When a (11-20) slab of In2SiS (#160) (8.5 Å film) is calculated with DFT-LDA, the mean nearest-neighbour distance is 2.532 Å, the z_max − z_min of the slab's atomic positions is 7.615 Å and the minimum interatomic distance is 2.476 Å.